{"formula": "Cl6 Rb3 Y1", "sg": "P4_2/m, No. 84", "xc": "r2SCAN+rVV10", "density [g/cm³]": 3.08, "cohesive energy [eV/atom]": 4.00}
{"formula": "As1 Ba2", "sg": "P-3m1, No. 164", "xc": "r²SCAN", "net moment [μB per atom]": 0.0}